Simulation summary

| Formula | Symmetry | System | Theory | V/N [Å³ per atom] |
|---|---|---|---|---|
| V2WSi6 | C222 | +1% uniaxial strain along [001] | hybrid DFT (HSE06) | 13 |